First-principles data

| Crystal | Symmetry | System | Functional | Remark | Result |
|---|---|---|---|---|---|
| Cr2Ti2WC5 | R-3m | V substituting for W, 1 in 4 | vdW-DF2 | - | mean density of states in a window of roughly ±0.4 eV centred on E_F 0.546 states/eV per atom; spin polarization near E_F 22.82 %; net magnetic moment of the simulation cell (spin only) 10.03 Bohr magnetons; largest local magnetic moment (spin contribution) 1.363 Bohr magnetons |
| Al2CuNb | P4/mmm | point defect N_{i}^{0}, simulation box of 32 atoms | PBEsol | - | mean density of states in a window of roughly ±0.4 eV centred on E_F 0.311 states/eV per atom |
| Sc2PBi | R3m | point defect V_{Sc}^{0} (site 1 of 2), simulation box of 28 atoms | r²SCAN | - | mean density of states in a window of roughly ±0.4 eV centred on E_F 0.575 states/eV per atom |
| GaCrNbC | P63mc | point defect Se_{C}, substituted fraction x = 1/8 | PBEsol | - | mean density of states in a window of roughly ±0.4 eV centred on E_F 0.687 states/eV per atom |
| A15 AuV3 | - | point defect Sb_{Au}, Sb doping level: 12.5% | optB88-vdW | - | mean density of states in a window of roughly ±0.4 eV centred on E_F 1.344 states/eV per atom |
| Al4Au3MgSr2 | P-4m2 | point defect Au_{Al}^{0} (site 2 of 3), simulation box of 30 atoms | PBEsol | - | mean density of states in a window of roughly ±0.4 eV centred on E_F 0.502 states/eV per atom |
| ZnTi10Sb5 | C2 | point defect V_{Sb}^{0} (next to 10 Ti), simulation box of 32 atoms | LDA | doubtful: the average over energy may be far from the value at the Fermi level itself, and can even change the other way | mean density of states in a window of roughly ±0.4 eV centred on E_F 1.075 states/eV per atom |
| Fe3Mn3Ge2 | P-6m2 | point defect In_{Ge} (site 1 of 2), substituted fraction x = 1/6 | SOGGA11 | - | mean density of states in a window of roughly ±0.4 eV centred on E_F 1.202 states/eV per atom; spin polarization near E_F -0.56 %; net magnetic moment of the simulation cell (spin only) 37.52 Bohr magnetons; largest local magnetic moment (spin contribution) 2.236 Bohr magnetons |
| Co2NiS4 | I41/amd | - | MS0 | - | mean density of states in a window of roughly ±0.4 eV centred on E_F 0.548 states/eV per atom |
| Ag5Al6 | C2/m | - | SG4 | - | mean density of states in a window of roughly ±0.4 eV centred on E_F 0.297 states/eV per atom |
| Sc2TiMnSi2 | P-4m2 | neutral Mn interstitial, 24-atom cell | r²SCAN | doubtful | mean density of states in a window of roughly ±0.4 eV centred on E_F 0.642 states/eV per atom; spin polarization near E_F -15.04 %; net magnetic moment of the simulation cell (spin only) 7.688 Bohr magnetons; largest local magnetic moment (spin contribution) 3.119 Bohr magnetons |
| Gd3CI3 | P21/m | Y substituting for Gd (3-fold site), 1 in 12 | PBEsol | - | mean density of states in a window of roughly ±0.4 eV centred on E_F 1.027 states/eV per atom; spin polarization near E_F -73.54 %; net magnetic moment of the simulation cell (spin only) 77.5 Bohr magnetons; largest local magnetic moment (spin contribution) 6.960 Bohr magnetons |
| rock-salt InP | - | - | PBEsol | - | mean density of states in a window of roughly ±0.4 eV centred on E_F 0.511 states/eV per atom |
| φ-In2Ag | I4/mcm | point defect Cr_{In}, substituted fraction x = 1/16 | PBEsol | - | mean density of states in a window of roughly ±0.4 eV centred on E_F 0.403 states/eV per atom; spin polarization near E_F 2.19 %; net magnetic moment of the simulation cell (spin only) 4.209 Bohr magnetons; largest local magnetic moment (spin contribution) 3.957 Bohr magnetons |
| Ti2Hf3Se9Te | P3m1 | point defect V_{Hf}^{0} (site 1 of 3), simulation box of 45 atoms | LDA | - | mean density of states in a window of roughly ±0.4 eV centred on E_F 0.434 states/eV per atom |
| Mo2TiSi2C5 | P3m1 | point defect In_{Si} (site 1 of 2), substituted fraction x = 1/8 | LDA | - | mean density of states in a window of roughly ±0.4 eV centred on E_F 0.482 states/eV per atom |
| PtNi7Ge5Si3 | Pm | Cu substituting for Ni (site 2 of 7), 1 in 14 | HSE06 | - | mean density of states in a window of roughly ±0.4 eV centred on E_F 0.233 states/eV per atom |
| Ti6CSb | R-3 | point defect Pb_{Sb}, substituted fraction x = 1/4 | r²SCAN | - | mean density of states in a window of roughly ±0.4 eV centred on E_F 0.727 states/eV per atom |
| ScPdAuCu | I-4m2 | - | PBEsol | - | mean density of states in a window of roughly ±0.4 eV centred on E_F 0.361 states/eV per atom |
| Sn3Ge7C2 | Cm | point defect Si_{Sn} (site 1 of 3), substituted fraction x = 1/9 | r2SCAN+SOC | - | mean density of states in a window of roughly ±0.4 eV centred on E_F 0.130 states/eV per atom |
| TiPtSTe3 | P3m1 | neutral Pt-on-Ti antisite, 24-atom cell | HSE06+D3(BJ) | - | mean density of states in a window of roughly ±0.4 eV centred on E_F 0.258 states/eV per atom; spin polarization near E_F 18.04 %; largest local magnetic moment (spin contribution) 0.102 Bohr magnetons |
| Ga3InAu4La2 | P-4m2 | point defect V_{Au}^{0} (site 3 of 3), simulation box of 30 atoms | HISS | - | mean density of states in a window of roughly ±0.4 eV centred on E_F 0.432 states/eV per atom |
| Mo3TiS7Se | Pm | - | r2SCAN+D3(BJ) | - | mean density of states in a window of roughly ±0.4 eV centred on E_F 0.297 states/eV per atom |
| Al2NiW | Fm-3m | point defect Mn_{Ni}, Mn doping level: 25% | PBEsol | - | mean density of states in a window of roughly ±0.4 eV centred on E_F 0.802 states/eV per atom; spin polarization near E_F -3.33 %; largest local magnetic moment (spin contribution) 2.611 Bohr magnetons |
| AlGa3Pd4La2 | P-4m2 | point defect V_{Pd}^{0} (site 3 of 3), simulation box of 30 atoms | r2SCAN+SOC | - | mean density of states in a window of roughly ±0.4 eV centred on E_F 0.656 states/eV per atom |
| Ga3B5N4As4 | Cm | - | HSE06 | doubtful | mean density of states in a window of roughly ±0.4 eV centred on E_F 0.092 states/eV per atom |
| NbTaTiC3 | P3m1 | - | PBEsol | - | mean density of states in a window of roughly ±0.4 eV centred on E_F 0.318 states/eV per atom |
| AlIn3Y12 | P4/mmm | point defect In_{Y}^{0} (site 5 of 5), simulation box of 32 atoms | r²SCAN | - | mean density of states in a window of roughly ±0.4 eV centred on E_F 1.085 states/eV per atom |
| SnHgCu2Se2Te2 | C2 | point defect In_{Sn}, In doping level: 16.7% | r2SCAN+SOC | - | mean density of states in a window of roughly ±0.4 eV centred on E_F 0.259 states/eV per atom |
| Zn3AuPd2 | P4/mmm | point defect Ag_{Pd}, Ag doping level: 25% | r²SCAN | - | mean density of states in a window of roughly ±0.4 eV centred on E_F 0.293 states/eV per atom |
| GaAl3Mg10Ca2 | C2 | - | BEEF-vdW | - | mean density of states in a window of roughly ±0.4 eV centred on E_F 0.372 states/eV per atom |
| SnGe | Cm | point defect V_{Sn}^{0} (next to 3 Ge and 1 Sn), simulation box of 36 atoms | BEEF-vdW | doubtful: a label or description may not fit the structure that was computed | mean density of states in a window of roughly ±0.4 eV centred on E_F 0.237 states/eV per atom |